DFT results

Calculations on BCl3 on clean amorphous InGaZnO4 (coverage 0.86 × 10¹⁴ cm⁻², molecular state) with r2SCAN+rVV10 (remark: partly dissociated, with a bond stretched by over 18%; one small patch, and a learned potential made the glass; at best metastable, as a reacted form is lower in r2SCAN+rVV10) yield a minimum Cl-Zn distance between adsorbate Cl and surface Zn of 2.59 Å, a minimum Cl-Ga distance between adsorbate Cl and surface Ga of 2.38 Å, a minimum B-O distance between adsorbate B and surface O of 1.41 Å and a largest B-Cl bond length change upon adsorption of 0.328 Å.
Calculations on TaCl5 adsorbed on the fluorinated wurtzite ZnO(10-10) surface with a surface F density of 11.9 nm⁻² (coverage 0.75 × 10¹⁴ cm⁻², molecular state) with r2SCAN+rVV10 (remark: the surface is metastable, as it has a lower form; at best metastable, as a reacted form is lower in r2SCAN+rVV10; a bond of the surface opens) yield a minimum Cl-Zn distance between adsorbate Cl and surface Zn of 2.46 Å, a minimum Ta-F distance between adsorbate Ta and surface F of 1.94 Å and a largest Ta-Cl bond length change upon adsorption of 0.336 Å.